compound  space group  case  functional  result
Nb1 O4 V1  Pmma  -  GGA-PBEsol  net magnetization 0.3 μB per atom
ordered Zr0.5Ti0.5Si  Pmc2_1  (0 1 0) surface, 10.3 Å film  GGA-PBE  N(E) within ~0.2 eV of E_F 0.723 states/eV per atom